When interstitial C near the interface of Al2O3 on 4H-SiC(0001) (3.1 Å into the amorphous Al2O3 from interface 1, the Si face, (0001), of 4H-SiC against Al2O3, bonded to 1 Al + 2 O at charge +2, bonded to 4 Al at charge -4) is calculated with TASK (remark: one site in one model; includes a wider rearrangement of the stack; the defect moves or rebonds away from this site; not converged with the cell's size; its depth differs with its charge; the same calculation in HSE06 missed its lab check), the effective correlation energy U (charge -3) is 1.26 eV. When near-interface N vacancy in Si₂N₂O/Si(001) (z = 0.4 Å into a-Si₂N₂O (z = 0 at interface 1), bonding neighbors: 3 Si) is calculated with HISS (remark: one site in one model; the same calculation in HSE06 missed its lab check), the effective correlation energy U (charge 0) is -0.41 eV. When oxygen at an interstitial site near the junction of orthorhombic-phase Hf₀.₅Zr₀.₅O₂(100) and amorphous SiO₂ (1.6 Å into the orthorhombic Hf0.5Zr0.5O2 from interface 2, bonded to 2 Hf + 1 O + 1 Zr at charge +2, bonded to 1 Hf + 2 Zr at charge -2) is calculated with HSE06 (remark: one site in one model; includes a wider rearrangement of the stack; the defect moves or rebonds away from this site; this method missed its lab check), the effective correlation energy U (charge 0) is 1.83 eV and the effective correlation energy U (charge -1) is -1.45 eV. When interstitial H near the Al₂O₃/GaAs(001) interface, the GaAs being As-terminated (interface 2: Al₂O₃/bottom GaAs(001) face, termination: As, depth into GaAs: 1.0 Å, bonded neighbors: 1 As (charge +1), 1 As (charge -1)) is calculated with r²SCAN (remark: one site in one model; the same calculation in HSE06 missed its lab check), the effective correlation energy U (charge 0) is -0.33 eV. We ran TASK on interstitial H near the interface of Si3N4 on GaN(1-100) (0.0 Å into the GaN from interface 2, bonded to 1 N at charge +1, bonded to 1 Si at charge -1) (remark: one site in one model; the defect moves or rebonds away from this site; the H stays a proton, with its electrons on the stack's own atoms; its depth differs with its charge; the same calculation in HSE06 missed its lab check) and found that its effective correlation energy U (charge 0) is -1.68 eV. When interstitial C near the interface between nitrided SiO₂ and the polar faces of 4H-SiC (5.5 Å into the amorphous SiO2 from interface 1, the Si face, (0001), of 4H-SiC against nitrided SiO2, bonded to 1 O + 1 Si at charge +2, bonded to 1 O + 2 Si at charge -1) is calculated with HSE06 (remark: one site in one model; includes a wider rearrangement of the stack; the defect moves or rebonds away from this site; this method missed its lab check), the effective correlation energy U (charge 0) is 3.07 eV. We ran r²SCAN on interstitial O in amorphous In-Ga oxide (In:Ga = 3:1) (at a site where it rests at charge 0 as a peroxide ion, with O bonded to In at 2.09 Å, In at 2.23 Å, and O bonded to In at 2.20 Å, In at 2.22 Å) (remark: a learned potential made the glass; not checked against measurements, and a related check on crystals missed; a single hole may be bound too weakly; one site in one model) and found that its effective correlation energy U is -0.56 eV. When Si on Hf's site near the interface of monoclinic HfO2(001) on amorphous SiO2 (interface 1, 5.8 Å deep in monoclinic HfO₂, 7 bonds to O) is calculated with r²SCAN (remark: one site in one model; includes a wider rearrangement of the stack; involves a charge at which the stack's own anions bond to each other; its depth differs with its charge; the same calculation in HSE06 missed its lab check), the effective correlation energy U (charge +1) is -0.30 eV. When a molecule of O₂ occupying an interstice in an amorphous oxide of In and Zn in the atomic ratio 1:1 (averaged over sites neighbouring voids) is calculated with DD-PBE0 (remark: a learned potential made the glass; not checked against measurements, and a related check on crystals missed), the effective correlation energy U is 0.23 eV. We ran HSE06 on vacant O site near the boundary between non-crystalline La₂O₃ and non-crystalline HfO₂ (1.3 Å from interface 1 in a-HfO₂, coordinated by 3 Hf and 1 La) (remark: one site in one model; not converged with the cell's size; this method missed its lab check) and found that its effective correlation energy U (charge -1) is -0.06 eV. We ran r2SCAN+rVV10 on W on Hf's site near the interface of amorphous HfO2 on monolayer WSe2 (5.9 Å into the amorphous HfO2 from interface 1, at a site bonded to 7 O) (remark: one site in one model; the same calculation in HSE06 missed its lab check) and found that its effective correlation energy U (charge +1) is 0.25 eV. When an Al vacancy near the interface of SiO2 on the polar faces of Al0.25Ga0.75N (0.6 Å into the Al0.25Ga0.75N from interface 1, the metal face, (0001), of Al0.25Ga0.75N against SiO2, at a site bonded to 3 N + 1 O) is calculated with r²SCAN (remark: one site in one model; the same calculation in HSE06 missed its lab check), the effective correlation energy U (charge -2) is 0.77 eV.